| formula | system | functional | remark | defect charge q stable over the whole Si$_{0.75}$Ge$_{0.25}$ bandgap [e] |
|---|---|---|---|---|
| N dangling bond (backed by two Si) with Se in place of the N near the interface of nitrided SiO2 on Si0.75Ge0.25(110) strained to Si | 0.2 Å from interface 2 on the Si$_{0.75}$Ge$_{0.25}$ side | hybrid DFT (HSE06) | one site in one model; shallow levels aren't counted | 0.00 |